Calculated properties

GGA-PBEsol gives a sulfur dopant on a selenium site (3-fold site) in Sb<sub>5</sub>Se<sub>8</sub> (F-43m, #216) (1/32 substitution) an electronic DOS in a window of about ±0.4 eV centered on the Fermi energy of 0.250 states/eV per atom.
r²SCAN predicts that the Nd-Ni-Al compound Nd<sub>2</sub>Ni<sub>2</sub>Al (Immm, #71) (remark: doubtful: it includes the strain energy of another functional's geometry) has a ΔH<sub>f</sub> of -0.41 eV per atom.
HSE predicts that a neutral missing carbon atom in Y<sub>4</sub>SnC<sub>2</sub>Bi (P-6m2, #187) (periodic cell with 32 atoms) has an electronic DOS in a window of about ±0.4 eV centered on the Fermi energy of 0.331 states/eV per atom.
HSE gives the (010) surface of vanadium tantalum oxide VTaO<sub>4</sub> (P2<sub>1</sub>/c, #14) (slab thickness = 7.0 Å) an average nearest-neighbor distance ⟨d<sub>NN</sub>⟩ of 1.915 Å, a z<sub>max</sub> − z<sub>min</sub> of the slab's atomic positions of 6.789 Å and a separation of the closest pair of atoms of 1.843 Å.